DFT results

GGA-PBEsol run on α-cristobalite SiO2(101) with a single-silanol density of 4.9 nm⁻², band of the umbrella of CH3 bonded to N (6 modes per cell) at the reacting site after the step O-SiMe3* + Sn(NMe2)4 → O-Sn(NMe2)3* + SiMe3(NMe2) (earlier: SiMe3(NMe2) binds at O-H and loses NMe2 as HNMe2), computational cell 1.6 nm² in area (remark: such values missed their lab check in r2SCAN+rVV10; the product may have lower forms) finished: intensity-weighted band center in the harmonic approximation = 1379 1/cm
HSE06 at r2SCAN's lattice run on hafnium oxide (HfO2) [Pca21, orthorhombic], substitutional zirconium impurity at the hafnium site paired with hydrogen in an interstitial position (Zr(Hf)–H(i)), charge +1, C1 symmetry, local vibrational mode: the highest of 3, mainly a stretch of O-H finished: harmonic wavenumber ν̃ = 3642 1/cm
GGA-PBEsol run on clean (0001) surface of ruthenium, band of the symmetric Ru-O stretch of O bonded to C and three Ru (mixed with the motion of the slab's own bonds; skeletal bend at Ru bonded to O and 9 Ru; one mode per cell) at the reacting site before the step OMe* → O* + CH3* (earlier: OMe is adsorbed alone), computational cell 1.0 nm² in area (remark: such values missed their lab check in r2SCAN+rVV10) finished: band position (harmonic approximation) = 335 1/cm
GGA-PBEsol run on amorphous InGaZnO4 surface carrying 6.9 × 10¹⁴ OH/cm², band of the C-N stretch of NH bonded to C and Si (mixed with the rock of CH3 bonded to C; Si-N stretch of NH bonded to C and Si; one mode per cell) at the reacting site before the step O-SiH2(NHtBu)* + H2O → O-SiH2(OH)* + tBuNH2 (earlier: SiH2(NHtBu)2 binds at O-H and loses NHtBu as tBuNH2), computational cell 1.2 nm² in area (remark: such values missed their lab check in r2SCAN+rVV10; one small patch, and a learned potential made the glass) finished: band position (harmonic approximation) = 979 1/cm
r2SCAN+rVV10 run on (2×1)-reconstructed Si(100) surface with each dimer atom capped by a single H, band of the C-H stretch of CH2 bonded to C and N (the highest in wavenumber of 4 such; one mode per cell) at the reacting site after the step Si-H* + Hf(NEt2)4 → Si-Hf(NEt2)3* + HNEt2, computational cell 1.2 nm² in area (remark: the product may have lower forms) finished: band position (harmonic approximation) = 3049 1/cm, ν_anh (Morse estimate) = 2920 1/cm, harmonic wavenumber with deuterium substituted for hydrogen = 2251 1/cm
r2SCAN+rVV10 run on clean (110) surface of molybdenum, band of the antisymmetric C-H stretch of CH3 bonded to N (2 modes per cell) at the reacting site after the step NMe2* → MeN=CH2* + H* (earlier: NMe2 is adsorbed alone), computational cell 1.1 nm² in area (remark: such values missed their lab check in r2SCAN+rVV10; the product may have lower forms) finished: intensity-weighted band center in the harmonic approximation = 3069 1/cm, ν_anh (Morse estimate) = 2936 1/cm, harmonic wavenumber with deuterium substituted for hydrogen = 2275 1/cm
rev-vdW-DF2 run on hydroxylated α-Al2O3(0001), with 15.3 bridging OH per nm², band of the bend of OH bonded to two Al and Ru (the 2nd highest in wavenumber of 3 such; one mode per cell) at the reacting site after the step O-H* + Ru(EtCp)2 → O-Ru(EtCp)* + EtCpH, 1.4 nm² cell (remark: such values missed their lab check in r2SCAN+rVV10; the product may have lower forms) finished: band position (harmonic approximation) = 1028 1/cm